First-principles data

Crystal, Symmetry, Functional, Result
Ca2Na3Cl7, "Cmc21, orthorhombic", hybrid DFT (HSE06), calculated Eg (direct) 6.62 eV
Gd3WO9B, "P63, hexagonal", hybrid DFT (HSE06), calculated Eg (direct) 4.90 eV; calculated Eg (with SOC) 4.78 eV
VNaO2F2, "P2/c, monoclinic", hybrid DFT (HSE06), calculated Eg (direct) 4.67 eV
Bi4O4Se3, "Amm2, orthorhombic", HSE06+D3, calculated Eg (direct) 1.73 eV; density 9.10 g/cm3; E_hull (compound itself excluded from the hull) 58 meV/atom
SnHgCu2Te2S2, "C2, monoclinic", hybrid DFT (HSE06), calculated Eg (direct) 0.56 eV
Ag2TeS3, "Cc, monoclinic", hybrid DFT (HSE06), calculated Eg (direct) 1.97 eV; calculated Eg (with SOC) 1.94 eV
Sc2TeS2, "Immm, orthorhombic", hybrid DFT (HSE06), calculated Eg (direct) 2.07 eV
AlIn2P3, "Imm2, orthorhombic", r2SCANh, calculated Eg (direct) 2.33 eV; calculated Eg (with SOC) 2.32 eV; density 4.08 g/cm3; E_hull (compound itself excluded from the hull) 7 meV/atom